Calculated properties

At the r²SCAN level, Sc2C in R-3m shows a mean spins with what they induce (Sc) of 0.08 μB.
According to r²SCAN, CoSe in Pmmn has a mean spins with what they induce (Co) of 1.98 μB.
According to r²SCAN, barium terbium rhenium oxide (Ba₂TbReO₆) in Fm3̄m (remark: With all its spins parallel, the crystal lies 12 meV per spin above this order in r2SCAN, which is far more than in the model. So its spins don't follow the model, and none of these values can be relied on) has a mean spins with what they induce (Re) of 1.85 μB.
According to r²SCAN, intermetallic NbMn₄Ru in F4̄3m (remark: With all its spins parallel, the crystal lies 215 meV per spin above this order in r2SCAN, which is far less than in the model. So its spins don't follow the model, and none of these values can be relied on) has a mean spins with what they induce (Mn) of 2.62 μB.
According to r²SCAN, cobalt iron selenide (CoFeSe₂) in P4̄m2 has a mean spins with what they induce (Co) of 2.03 μB and a mean spins with what they induce (Fe) of 3.55 μB.
According to r2SCAN+rVV10, Cs2PtO2 in I4/mmm has a mean spins with what they induce (Pt) of 2 μB.
At the r²SCAN level, strontium cobalt nitride (Sr₂CoN) in P4/mmm shows a mean spins with what they induce (Co) of 0.98 μB.
According to r²SCAN, barium lead manganese selenide (BaPbMnSe₃) in Cmcm has a mean spins with what they induce (Mn) of 4.94 μB.
At the r2SCAN+U level, Li3Cr3SiO8 in R-3m shows a mean spins with what they induce (Cr) of 3 μB.
According to r²SCAN, rubidium iron sulfide (RbFeS₂) in Immm has a mean spins with what they induce (Fe) of 4.06 μB.
At the r2SCAN+U level, Nb2 Ni1 O10 Te2 in P1̄ shows a mean spins with what they induce (Ni) of 2 μB.
At the r2SCAN+U level, barium strontium cobalt oxide (BaSrCoO₄) in P2₁/m shows a mean spins with what they induce (Co) of 5 μB.
At the r2SCAN+U level, As1 Mn1 O8 Y2 in I4̄m2 shows a mean spins with what they induce (Mn) of 2 μB.
According to r²SCAN, Ag3 F6 I2 Mn1 in C2/m has a mean spins with what they induce (Mn) of 2.64 μB.
At the r²SCAN level, Gd1 O8 P2 Tl1 in I4̄m2 shows a mean spins with what they induce (Gd) of 7 μB.
At the r2SCAN+U level, europium sulfide (Eu₃S₄) in I4̄3d shows a mean spins with what they induce (Eu) of 6.32 μB.
At the r2SCAN+rVV10 level, C₁₀H₁₂Cl₂CuO₆ in C2/c shows a mean spins with what they induce (Cu) of 1 μB.
At the r²SCAN level, α-MnTe in P63/mmc shows a mean spins with what they induce (Mn) of 4.75 μB.
At the r2SCAN+U+rVV10 level, BiCrO4 in P21/c (remark: Some of its fitted couplings may be false, so none of these values can be relied on) shows a mean spins with what they induce (Cr) of 1 μB.
According to r2SCAN+U+rVV10, WTeBr9 in P21/m has a mean spins with what they induce (W) of 1 μB.
At the r²SCAN level, sodium nickel hydride (NaNiH₃) in Pm3̄m (remark: With all its spins parallel, the crystal lies 53 meV per spin above this order in r2SCAN, which is far less than in the model. So its spins don't follow the model, and none of these values can be relied on) shows a mean spins with what they induce (Ni) of 0.88 μB.
According to r²SCAN, intermetallic Rh₂NbIn in Fm3̄m has a mean spins with what they induce (Rh) of 0.56 μB.
At the r²SCAN level, K4AgZn3F12 in Im-3m shows a mean spins with what they induce (Ag) of 1 μB.
According to r2SCAN+U, europium rhodium germanide (EuRhGe₃) in I4mm has a mean spins with what they induce (Eu) of 6.98 μB.
At the r2SCAN+U level, B2 F8 Mn1 in Pnma shows a mean spins with what they induce (Mn) of 5 μB.
At the r²SCAN level, potassium sodium manganese chloride (K₃NaMn₂Cl₉) in P3̄m1 shows a mean spins with what they induce (Mn) of 4.49 μB.
According to r2SCAN+U, Cl2 Eu2 O3 Si1 in I4/m has a mean spins with what they induce (Eu) of 6.99 μB.
At the r2SCAN+U level, BiCr3(BO3)4 in R32 shows a mean spins with what they induce (Cr) of 3 μB.
At the r2SCAN+U+rVV10 level, rubidium potassium iron chloride (RbKFe₂Cl₆) in C2/c shows a mean spins with what they induce (Fe) of 4 μB.
According to r2SCAN+U+rVV10, Ag2 Cu1 O6 Se2 in C2/m has a mean spins with what they induce (Cu) of 1 μB.
At the r2SCAN+U level, Hg2Ni2OF6 in Fd-3m shows a mean spins with what they induce (Ni) of 2 μB.
According to r2SCAN+U, nickel iridium fluoride (NiIrF₆) in R3̄ has a mean spins with what they induce (Ni) of 2 μB and a mean spins with what they induce (Ir) of 1 μB.